Computed values

HSE06-D3(BJ)//r²SCAN+rVV10 run on otherwise H-terminated Si(001)-(2×1), reaction CH2CH(CH3)2* → H* + CH2C(CH3)2(g) (β-hydride elimination; the group's β H atom goes to the Si atom that bore the alkyl) at the two atoms of one dimer (Si-CH2CH(CH3)2 and Si-H), simulation cell of area 2.36 nm² (remark: not checked against measurements) finished: activation barrier = 2.98 eV, reverse barrier (from the adsorbed products) = 1.63 eV
RPBE//r²SCAN+rVV10 run on SiO2(101) (α-cristobalite, 4.9 Cl/nm²), etch step (*O)3SiCl + HF(g) + NH3(g) → (*O)3SiF + HCl(g) + NH3(g) (HF replacing Cl, with NH3 as the proton's relay), in-plane cell area of 1.63 nm² (remark: r2SCAN+rVV10 missed its lab check on barriers) finished: activation barrier (from the adsorbed state) = 0.39 eV, transition-state energy (relative to the separated reactants) = 0.14 eV, overall barrier (largest rise from any state to a later one, desorption included) = 0.39 eV